Computed values

| compound | theory | electron barrier from the first layer into the second [eV] | hole barrier from the first layer into the second [eV] | computed first layer's gap [eV] | computed second layer's gap [eV] |
|---|---|---|---|---|---|
| AlGaAs (Al fraction 0.75)/AlGaAs (Al fraction 0.375) grown on GaAs(001) | HSE06 + spin-orbit coupling | 0.072 | -0.220 | 1.961 | 1.812 |